DFT results

An O atom (bonded to 2 Ga and 1 Zn; 3.34 Å from the defect) at an O vacancy (charge 0; the missing O was bonded to 1 Ga and 3 Zn; nearest metals Zn at 1.7 Å, Ga at 1.8 Å, Zn at 2.2 Å, Zn at 3.3 Å and Zn at 3.5 Å) in low-density amorphous InGaZnO4 (5.53 g/cm³) was studied in HSE06 on r2SCAN geometries (remark: such values missed their lab check; a learned potential made the glass), where its NQCC C_Q for ¹⁷O equals 5.71 MHz.